First-principles data

[r2SCAN ΔSCF on HSE06 geometries] nitrided SiO2 on Si(001), Si atom (bonded to 1 O at 1.66 Å, 1 S at 2.12 Å and 2 Si at 2.34 to 2.35 Å; bonded to the added S; 1.2 Å into the Si from the interface) at a regular Si-Si bond with added S (charge 0; 0.9 Å into the Si from the interface) in a stack (remark: atoms' shifts narrowly missed their lab check; one small model of the interface; the frozen core made Si's shifts 12% too large in test molecules): Si 2p core-level shift relative to the same atom in the defect-free structure = 0.40 eV
[rev-vdW-DF2//r2SCAN+rVV10] hydroxylated α-Al2O3(1-102), with 4.1 terminal OH and 4.1 bridging OH per nm², after adsorbing 1.6 HF per nm², removal of one surface atom as H2O(g), 1.22 nm² supercell (remark: not checked against measurements; an upper bound; the starting surface has a lower form): energy cost of removal at the easiest site found, with any ligands abstracted from the surface = 1.71 eV
[PBE0-D3(BJ)/SMD//B3LYP-D4 with no outer waters] aqueous conversion of [Y(C2H4NO2)(OH)(H2O)5]⁺ (dodecahedral, singlet, ligand bound by 1 amine N and 1 carboxyl O) to [Y(C2H4NO2)(OH)(H2O)6]⁺ (square antiprismatic, singlet, ligand bound by 1 carboxyl O), balanced by liquid water; ligand, in any protonation state: glycinate (remark: not checked against measurements): ΔG°(25 °C) = 16.7 kJ mol⁻¹
[r2SCAN+rVV10] dangling bond of N3≡Ga• type near the Si3N4 interface with both polar faces of Al0.25Ga0.75N, 0.6 Å into the Al0.25Ga0.75N from interface 1, the metal face, (0001), of Al0.25Ga0.75N against Si3N4, total charge 0, reaction: Ga• + HF → Ga-F + H (remark: one path at one site in one model; a carrier stays in the bands, so the reacting atoms have another charge; not checked against measurements): reaction energy for infinitely separated reactants and products = -0.45 eV
[r2SCAN+rVV10] bare Ge(100), with buckled dimers (p(2×2)), C atom (bonded to O and 2 C, and to Ge of the surface) of intact adsorbed acetone, coverage 0.78 per nm²: carbon–oxygen bond length = 1.42 Å, bond length d(C-C) = 1.51 Å, C–Ge bond length to the surface = 2.09 Å, height above the topmost non-hydrogen atom of the adsorbate-free surface = 1.5 Å
[HSE06 on r2SCAN geometries] amorphous In-Ga oxide (In:Ga = 1:2), O atom (bonded to 2 In and 2 Ga; 3.65 Å from the defect) at interstitial H (charge +1; as a hydroxyl; nearest metals Ga at 2.3 Å, In at 2.7 Å, Ga at 3.1 Å, In at 3.3 Å and Ga at 3.3 Å) (remark: such values missed their lab check; a learned potential made the glass): ¹⁷O NMR quadrupolar coupling parameter C_Q = -1.45 MHz
[PBE0-D3(BJ) on r2SCAN+rVV10 geometries] amorphous ZrSiO4, reaction Si-O + NH3 → Si-NH2 + H-O of one molecule with one Si-O bond, at one 1.68 Å bond picked as typical, with the attacked Si bonded to 4 O, and the leaving O to 2 Si and 1 Zr at angles of 87° and 123° to the bond (remark: not checked against measurements; a learned potential made the glass; other bonds change too; the search is unsure in glasses with a metal): relative energy ΔE of the reactant complex (free gas + empty glass = 0) = -0.20 eV
[r2SCAN on HSE06 geometries] hafnium zirconate (HfZrO4) in #7, V_O–Sr_Hf pair, polar orthorhombic phase, Hf and Zr in alternate (001) planes, charge +1, spin 1/2, on the O site with 2 Hf and 1 Zr at a mean 2.11 Å, about C1 symmetry, nucleus: Hf with 7 O at 2.09 to 2.23 Å, 3.81 Å from the atom with the most spin (remark: this charge is never the stable one): net unpaired spin inside the atomic Voronoi polyhedron = -0.001 electrons
[r²SCAN] amorphous ternary oxide containing gallium and zinc in a mole ratio of 2 to 1, O atom (bonded to 3 Ga; 3.08 Å from the defect) at an O vacancy (charge 0; the missing O was bonded to 2 Ga and 1 Zn; nearest metals Ga at 1.4 Å, Zn at 1.7 Å, Ga at 1.8 Å, Zn at 3.3 Å and Ga at 3.5 Å) (remark: not checked against measurements; a learned potential made the glass; with the core hole its sign may differ): initial-state O 1s core-level binding energy shift relative to the O average in the defect-free film = -0.07 eV, O 1s binding energy shift in the initial-state approximation, relative to the same atom without the defect = 0.10 eV
[optB88-vdW on rev-vdW-DF2 geometries] bare CoSi2(111), ending in a Si-Co-Si trilayer, ordered monolayer of the phosphonic acid C12H27O3P (R-PO(OH)2 → RPO3H* + ½ H2, R = dodecyl), 3.28 molecules per nm², 2 per cell (remark: this kind of calculation missed its lab check; such changes were mostly too negative; noisy by about 0.05 eV): ΔΦ = -1.12 eV
[HSE] magnesia (MgO), H_i–Ti_Mg pair, lowest-energy configuration for each charge state (remark: not checked against measurements): (1-/0) defect level above the top of the valence band = 5.58 eV, pressure coefficient of ε(0/-1) − EV = 31 meV/GPa, pressure coefficient of EC − ε(0/-1) = 34 meV/GPa
[DD-PBE0] diffusion of the O vacancy along the (100) twin boundary in monoclinic ZrO2, charge +2 (remark: the same calculation in r2SCAN missed its lab check; no finite-size charge correction): Em along [010] = 0.89 eV, Em along [001] = 0.74 eV, lowest activation energy for migration along the boundary minus that in the bulk = 0.00 eV
[HSE] wurtzite GaN with Ca on 4.17% of the cation sites and Sn on 4.17% of the cation sites, stress-free, one quasi-random Ga44Ca2Sn2N48 cell, single domain (remark: not checked against measurements): second-order elastic constant C11 = 339 GPa, second-order elastic constant C12 = 129 GPa, second-order elastic constant C13 = 100 GPa, second-order elastic constant C33 = 359 GPa, second-order elastic constant C44 = 92 GPa
[optB88-vdW//rev-vdW-DF2] bond cleavage in SiH3SiH2SiH2* yielding SiH2SiH2* and SiH3* on the Sc/Si-terminated (010) facet of ScSi (axes chosen so that c < a < b) (remark: the same calculation in rev-vdW-DF2 missed its lab check; an adsorbate has partly split): Ea from the adsorbed reactant = 0.43 eV
[ωB97M-V/C-PCM//B3LYP-D4] aqueous-phase Si–O bond cleavage by H2O in a Si(CH3)(OH)2-OSiH3 cluster model of low-k organosilicate glass, +6 explicit H2O, pure H2O, associative (remark: this method missed its lab check; the change with temperature is unreliable): base-10 logarithm of the per-bond Eyring rate (s⁻¹) in neat water at 80 °C = -4.4, base-10 logarithm of the per-bond Eyring rate (s⁻¹) in neat water at 160 °C = -3.3
[r2SCAN+rVV10] B1-phase ZnO with Ge occupying 2.08% of the cation sites and 2.08% of the cation sites vacant for charge compensation, zero pressure, one Zn46GeO48 SQS (remark: the same calculation in HSE06 missed its lab check): calculated energy band gap (counting any defect levels) = 1.55 eV